* amorphous HfO2 with 6.7 OH per nm², surface O atom (bonded to 3 Hf; 3.9 Å below the adsorbate-free surface's top heavy atom) beside reacted Si(nPr)Cl3 (split into C3H7Cl2Si (on O) and Cl (on Hf)), coverage 0.84 per nm²: r²SCAN on r²SCAN+rVV10 geometries (remark: one small patch, and a learned potential made the glass; other products may be lower) O Bader charge (ground state) -1.27 e, Bader atomic charge q(O) in the core-hole final state, hole charge counted -0.78 e
* Al<sub>2</sub>O<sub>3</sub> (amorphous, 7.2 surface OH per nm²), O atom (bonded to S, and to Al of the surface) of intact adsorbed MeSO3H, areal coverage of 0.90 per square nanometer: r²SCAN on r²SCAN+rVV10 geometries (remark: one small patch, and a learned potential made the glass; the surface is metastable, as it has a lower form; at best metastable, as a reacted form is lower) O Bader charge (ground state) -1.43 e, Bader atomic charge q(O) in the core-hole final state, hole charge counted -0.81 e, number of electrons gained by the adsorbate on core-hole formation from Bader analysis, which overestimates the charge transfer 0.11
* α-cristobalite SiO<sub>2</sub>(101) with 4.9 Q³ silanols/nm², O atom (in Cl2HOZr; bonded to H and Zr; donating an H bond to O) of the adsorbed product of the step O-ZrCl3* + H2O → O-ZrCl2(OH)* + HCl (earlier: ZrCl4 binds at O-H and loses Cl as HCl), areal coverage of 0.61 per square nanometer: r²SCAN on r²SCAN+rVV10 geometries (remark: the product may have lower forms) O Bader charge (ground state) -1.26 e, Bader atomic charge q(O) in the core-hole final state, hole charge counted -0.95 e, number of electrons gained by the adsorbate on core-hole formation from Bader analysis, which overestimates the charge transfer 0.16
* clean (0001) surface of ruthenium, O atom (bonded to H and C, and to Ru of the surface) of intact adsorbed MeOH, areal coverage of 0.99 per square nanometer: r²SCAN on r²SCAN+rVV10 geometries O Bader charge (ground state) -1.18 e, Bader atomic charge q(O) in the core-hole final state, hole charge counted -1.11 e, number of electrons gained by the adsorbate on core-hole formation from Bader analysis, which overestimates the charge transfer 0.47
* InGaZnO<sub>4</sub> (space group P2/m), Al<sub>Ga</sub>–Mg<sub>Zn</sub>, Ga and Zn ordered in rows, charge 0, atom: O with 1 Al at 1.80 Å, 1 Mg at 1.97 Å, 1 Zn at 1.98 Å and 1 Ga at 2.19 Å, 1.8 Å from the defect: DFT-r2SCAN net Bader charge on O in the ground state -1.52 e, Bader charge difference Δq of O (defective minus pristine crystal) -0.22 e
* wurtzite ZnO (space group P6<sub>3</sub>mc), point defect Se<sub>O</sub>, net charge +2 e: DFT-r2SCAN Bader charge of one O atom 1.9 Å from the defect center -1.08 e, Bader charge of one Zn atom 2.4 Å from the defect center 1.18 e, Zn Bader charge (mean of 2 atoms, 2.5 Å from defect centre) 1.19 e, Bader charge of one Zn atom 2.6 Å from the defect center 1.25 e, Bader charge of one O atom 3.1 Å from the defect center -1.26 e, Bader charge of one O atom 3.2 Å from the defect center -1.26 e
* β-Ga<sub>2</sub>O<sub>3</sub> (space group C2/m), H<sub>i</sub>–O<sub>i</sub>, charge +1, on the O site with 3 Ga at 1.84 to 1.94 Å, atom: O with 1 O at 1.43 Å and 2 Ga at 1.87 to 1.95 Å, bonded to the defect's own O: DFT-r2SCAN net Bader charge on O in the ground state -0.71 e, Bader charge difference Δq of O (defective minus pristine crystal) 0.59 e
* monoclinic ZrO2 (space group P21/c), vanadium (V, which isn't a vacancy) on Zr's site, charge +1: DFT-r2SCAN Bader charge of one O atom 1.7 Å from the defect center -1.07 e, Bader charge of one O atom 1.8 Å from the defect center -1.10 e, Bader charge of one O atom 1.9 Å from the defect center -1.21 e, partial charge q from Bader analysis of one O atom 2.0 Å away from the defect center, the lower in signed value of 2 types there -1.28 e, partial charge q from Bader analysis of one O atom 2.0 Å away from the defect center, the higher in signed value of 2 types there -1.20 e, Bader charge of one O atom 2.3 Å from the defect center -1.31 e
* TiN(001)–amorphous HfO<sub>2</sub>–TiN(001) junction with O added at an areal density of 5.2 nm⁻², O atom (bonded to 1 Ti at 1.90 Å and 2 Hf at 1.98 to 2.38 Å; 3.0 Å from the defect's centre; 2.3 Å into the amorphous HfO2 from the electrode's outer plane) at interstitial Cl (2.3 Å into the amorphous HfO2 from the electrode's outer plane) in a stack: DFT-r2SCAN (remark: one small model of the interface; the stack has a lower, rebuilt form; includes a wider rearrangement of the stack) O Bader charge (ground state) -1.22 e, on-site electron population difference, core-hole state minus ground state, in bands within ~1 eV of E<sub>F</sub> 0.00
* Mo(110)-(2×1)-O (θ = 1/2, 3-fold hollow sites), surface O atom (bonded to 3 Mo, and to Al of the adsorbate; 0.1 Å above the adsorbate-free surface's top heavy atom) beside intact adsorbed AlMe2(OiPr), areal coverage of 0.89 per square nanometer: r²SCAN on r²SCAN+rVV10 geometries (remark: at best metastable, as a reacted form is lower) O Bader charge (ground state) -1.32 e, Bader atomic charge q(O) in the core-hole final state, hole charge counted -0.87 e
* sinoite (Si<sub>2</sub>N<sub>2</sub>O), F<sub>O</sub>–O<sub>N</sub>, charge 0, atom: O with 2 Si at 1.65 to 1.66 Å, part of the defect: DFT-r2SCAN net Bader charge on O in the ground state -1.63 e, Bader charge difference Δq of O (defective minus pristine crystal) 0.01 e
* gaseous octamethylcyclotetrasiloxane (OMCTS), O atom (bonded to 2 Si; one of 4 alike), free molecule: r²SCAN on r²SCAN+rVV10 geometries O Bader charge (ground state) -1.64 e, Bader atomic charge q(O) in the core-hole final state, hole charge counted -0.92 e
* bare (110) face of RuAl, O atom (bonded to N, and to Ru of the surface) of intact adsorbed Co(CO)3(NO), areal coverage of 1.00 per square nanometer: r²SCAN on r²SCAN+rVV10 geometries (remark: at best metastable, as a reacted form is lower) O Bader charge (ground state) -0.51 e, Bader atomic charge q(O) in the core-hole final state, hole charge counted -0.43 e, number of electrons gained by the adsorbate on core-hole formation from Bader analysis, which overestimates the charge transfer 0.89
* hydroxylated bixbyite In2O3(111), with 3.4 bridging OH per nm², surface O atom (bonded to In, and to Hf of the adsorbate; accepting an H bond from O; 0.7 Å above the adsorbate-free surface's top heavy atom) beside the adsorbed product of the step O-H* + Hf(NEtMe)4 → O-Hf(NEtMe)3* + HNEtMe, coverage 0.56 per nm²: r²SCAN on r²SCAN+rVV10 geometries (remark: the product may have lower forms; less sure, as electrons probably drifted into a level that the hole pulls down) Bader atomic charge q(O) in the core-hole final state, hole charge counted -0.75 e
* anatase TiO2 (space group I41/amd), F on O's site next to Y on Ti's site, charge 0: DFT-r2SCAN O Bader charge (mean of 2 atoms, 3.8 Å from defect centre) -1.17 e, Bader charge of one O atom 4.0 Å from the defect center -1.14 e, Bader charge of one Ti atom 4.1 Å from the defect center 2.32 e, O Bader charge (mean of 2 atoms, 5.0 Å from defect centre) -1.16 e
* clean (110) surface of tungsten, O atom (bonded to C, and to W of the surface; accepting an H bond from O) of intact adsorbed hexafluoroacetylacetone (enol), areal coverage of 0.88 per square nanometer: r²SCAN on r²SCAN+rVV10 geometries O Bader charge (ground state) -1.13 e, Bader atomic charge q(O) in the core-hole final state, hole charge counted -0.72 e, number of electrons gained by the adsorbate on core-hole formation from Bader analysis, which overestimates the charge transfer 0.66
* HfZrO<sub>4</sub> (space group Pc), Si<sub>Hf</sub>–v<sub>O</sub>, 0 charge state, polar o-phase, Hf and Zr ordered on alternate (001) planes, O site with O–Hf = 2.04–2.13 Å (×2) and O–Zr = 2.17 Å (×1): DFT-r2SCAN Bader charge of one O atom 3.0 Å from the defect center -1.33 e, O Bader charge (mean of 2 atoms, 3.2 Å from defect centre) -1.29 e, Bader charge of one Zr atom 3.3 Å from the defect center 2.63 e, Bader charge of one Zr atom 3.4 Å from the defect center 2.66 e, partial charge q from Bader analysis of one O atom 3.5 Å away from the defect center, the lower in signed value of 2 types there -1.36 e, partial charge q from Bader analysis of one O atom 3.5 Å away from the defect center, the higher in signed value of 2 types there -1.30 e
* bare Si(100), with buckled dimers (p(2×2)), O atom (in C5MoO5; bonded to C, and to Si of the surface) of reacted Mo(CO)6 (split into C5MoO5 (on Si) and CO (on Si)), coverage 0.85 per nm²: r²SCAN on r²SCAN+rVV10 geometries (remark: other products may be lower) O Bader charge (ground state) -1.36 e, Bader atomic charge q(O) in the core-hole final state, hole charge counted -0.84 e, number of electrons gained by the adsorbate on core-hole formation from Bader analysis, which overestimates the charge transfer 0.27
* RhSi (space group Pnma), O<sub>i</sub> diffusion, O at the maximum of the energy profile for [010] diffusion, neighboring 2 Si: DFT-r2SCAN O Bader charge -1.59 e, QTAIM atomic basin volume of O 9.8 Å3
* bare (100) face of TiN, O atom (bonded to C and Si, and to Ti of the surface) of intact adsorbed SiMe3(OMe), areal coverage of 0.86 per square nanometer: r²SCAN on r²SCAN+rVV10 geometries (remark: the hole is probably overscreened in this small cell) Bader atomic charge q(O) in the core-hole final state, hole charge counted -0.83 e, number of electrons gained by the adsorbate on core-hole formation from Bader analysis, which overestimates the charge transfer 0.50